Calculated properties

Crystal, Theory, Remark, Electron Schottky barrier [eV], Hole Schottky barrier [eV]
"LaPb3(110) on a BAs(110) substrate, fit 3", r2SCAN+rVV10 with HSE06 band edges, this method failed a lab check: a barrier's change between two metals on one substrate, 1.35, 0.409